DFT results

At the r²SCAN+rVV10 level, CuIn$_{2}$Se$_{3}$S (space group P1) shows an interband ε2 (3 eV) of 5.1 and an interband ε2 (5 eV) of 8.8.

According to r²SCAN, Ti$_{4}$NiIr (space group P4/mmm) has an interband ε2 (0.5 eV) of 43, an interband ε2 (0.75 eV) of 42, an interband ε2 (1 eV) of 44, an interband ε2 (1.25 eV) of 37, an interband ε2 (1.5 eV) of 32 and an interband ε2 (2 eV) of 29.

At the r²SCAN level, TaW6Mo (space group P4/mmm) shows an interband ε2 (3 eV) of 21 and an interband ε2 (5 eV) of 22.

According to r²SCAN, Au8In2Al3 (space group Cmmm) has an interband ε2 (0.5 eV) of 124, an interband ε2 (0.75 eV) of 89, an interband ε2 (1 eV) of 50, an interband ε2 (1.25 eV) of 34, an interband ε2 (1.5 eV) of 26 and an interband ε2 (2 eV) of 16.

According to r²SCAN, ZrPdAu4 (space group C2/m) has an interband ε2 (0.5 eV) of 36, an interband ε2 (0.75 eV) of 39, an interband ε2 (1 eV) of 44, an interband ε2 (1.25 eV) of 35, an interband ε2 (1.5 eV) of 26 and an interband ε2 (2 eV) of 20.

At the r²SCAN level, ZnGa2Al4 (space group R-3m) shows an interband ε2 (3 eV) of 6.8 and an interband ε2 (5 eV) of 1.2.

According to r²SCAN, La4AgIn12 (space group Im-3m) has an interband ε2 (0.5 eV) of 83, an interband ε2 (0.75 eV) of 73, an interband ε2 (1 eV) of 59, an interband ε2 (1.25 eV) of 48, an interband ε2 (1.5 eV) of 38 and an interband ε2 (2 eV) of 20.

According to r²SCAN, Zr$_{6}$RhAl$_{2}$ (space group P$\bar{6}$2m) has an interband ε2 (0.5 eV) of 55, an interband ε2 (0.75 eV) of 36, an interband ε2 (1 eV) of 26, an interband ε2 (1.25 eV) of 22, an interband ε2 (1.5 eV) of 23 and an interband ε2 (2 eV) of 23.

At the r²SCAN level, IrCu$_{2}$Zn$_{8}$ (space group Immm) shows an interband ε2 (3 eV) of 14 and an interband ε2 (5 eV) of 7.1.

According to r²SCAN, Sr4MgRh3O12 (space group Im-3m) has an interband ε2 (0.5 eV) of 40, an interband ε2 (0.75 eV) of 20, an interband ε2 (1 eV) of 4.3, an interband ε2 (1.25 eV) of 6.5, an interband ε2 (1.5 eV) of 7.8 and an interband ε2 (2 eV) of 6.2.

At the r²SCAN+rVV10 level, BiInS$_{2}$ (space group P2) shows an interband ε2 (3 eV) of 9.5 and an interband ε2 (5 eV) of 7.6.

According to r²SCAN, GdCoC2 (space group Amm2) has an interband ε2 (3 eV) of 12 and an interband ε2 (5 eV) of 6.9.

According to r²SCAN, Pt$_{2}$InSi$_{2}$ (space group C2/m) has an interband ε2 (0.5 eV) of 17, an interband ε2 (0.75 eV) of 24, an interband ε2 (1 eV) of 18, an interband ε2 (1.25 eV) of 16, an interband ε2 (1.5 eV) of 15 and an interband ε2 (2 eV) of 19.

At the r²SCAN level, LaAu$_{4}$Ga (space group Cmcm) shows an interband ε2 (3 eV) of 7.9 and an interband ε2 (5 eV) of 7.8.

At the r²SCAN level, Li$_{4}$RhH$_{4}$ (space group I4/m) shows an interband ε2 (3 eV) of 2.2 and an interband ε2 (5 eV) of 2.6.

According to r²SCAN, BaAgZn (space group P-6m2) has an interband ε2 (0.5 eV) of 35, an interband ε2 (0.75 eV) of 31, an interband ε2 (1 eV) of 38, an interband ε2 (1.25 eV) of 22, an interband ε2 (1.5 eV) of 14 and an interband ε2 (2 eV) of 9.1.

According to r²SCAN, Zr4NiGa3 (space group Pmm2) has an interband ε2 (0.5 eV) of 81, an interband ε2 (0.75 eV) of 59, an interband ε2 (1 eV) of 36, an interband ε2 (1.25 eV) of 21, an interband ε2 (1.5 eV) of 21 and an interband ε2 (2 eV) of 14.

At the r²SCAN+rVV10 level, La$_{4}$PtTeSe$_{2}$ (space group P2/m) shows an interband ε2 (3 eV) of 5.3 and an interband ε2 (5 eV) of 8.2.

At the r²SCAN level, Pt$_{8}$Cu$_{2}$Ga (space group C2/m) shows an interband ε2 (3 eV) of 13 and an interband ε2 (5 eV) of 5.6.

According to r²SCAN, Ca$_{2}$PdGe$_{3}$ (space group P6/mmm) has an interband ε2 (3 eV) of 14 and an interband ε2 (5 eV) of 7.2.

According to r²SCAN, Sr2CaPd2 (space group P4/mbm) has an interband ε2 (0.5 eV) of 64, an interband ε2 (0.75 eV) of 38, an interband ε2 (1 eV) of 29, an interband ε2 (1.25 eV) of 32, an interband ε2 (1.5 eV) of 17 and an interband ε2 (2 eV) of 13.

At the r²SCAN level, HfCu6Al6 (space group Immm) shows an interband ε2 (0.5 eV) of 70, an interband ε2 (0.75 eV) of 40, an interband ε2 (1 eV) of 30, an interband ε2 (1.25 eV) of 27, an interband ε2 (1.5 eV) of 27 and an interband ε2 (2 eV) of 21.

According to r²SCAN, Sc$_{4}$AuAl$_{3}$ (space group P4/mmm) has an interband ε2 (0.5 eV) of 36, an interband ε2 (0.75 eV) of 40, an interband ε2 (1 eV) of 32, an interband ε2 (1.25 eV) of 27, an interband ε2 (1.5 eV) of 29 and an interband ε2 (2 eV) of 21.

At the r²SCAN level, MgZn$_{4}$Ge (space group F$\bar{4}$3m) shows an interband ε2 (0.5 eV) of 116, an interband ε2 (0.75 eV) of 91, an interband ε2 (1 eV) of 82, an interband ε2 (1.25 eV) of 72, an interband ε2 (1.5 eV) of 55 and an interband ε2 (2 eV) of 28.